Calculated properties

Formula, Space group, System, Functional, Result
Co-Cu-Al compound Co₄Cu₃Al₇, P3m1, -, DFT-r2SCAN, "near-Fermi-level density of states (DOS, window half-width ≈ 0.4 eV) 0.432 states/eV per atom; spin polarization around the Fermi energy -28.15 %; maximum site-projected spin moment 1.532 μB"
Cd₃In₂SiO₈, Cm, +1% (100) biaxial strain, DFT-PBE, average volume per atom 13.9 Å3/atom